Task: estimate the r²SCAN result for Ir migration by the vacancy mechanism in NbN [P-6m2] (on Nb's site, paired with a vacancy of Nb).
Answer: Bader charge on Ir in the most stable configuration 0.33 e, local magnetic moment on Ir in the most stable configuration 0 Bohr magnetons, relaxation volume Ω$_{rel}$ of the lowest-energy state -3.0 Å3 and closest Ir-N contact in the lowest-energy structure 1.95 Å

Q: What does r²SCAN give for vacancy-mediated migration of Ir in cubic NiSi$_{2}$ [Fm$\bar{3}$m, #225] (substitutional on the Ni site, paired with V_Ni)?
A: The Bader charge on Ir in the most stable configuration is -2.37 e, the local magnetic moment on Ir in the most stable configuration is 0 Bohr magnetons, the relaxation volume Ω$_{rel}$ of the lowest-energy state is 0.1 Å3 and the closest Ir-Si contact in the lowest-energy structure is 2.42 Å.